Computed values

Compound; System; Method; Remark; Net Ir growth per cycle (300 °C) [atoms/nm²]
thermal ALD of Ir on Ir(111) from Ir(CH2CHCHCH2)Cp, then N2O; doses: 10 Pa for 2 s then 100 Pa for 10 s, with 5 s purges; a mean-field microkinetic model on rev-vdW-DF2 (worse than guessing on published processes); "this model missed its lab check; the model has no sink for the precursor's carbon, so any that stays limits growth; self-limited growth"; 2.0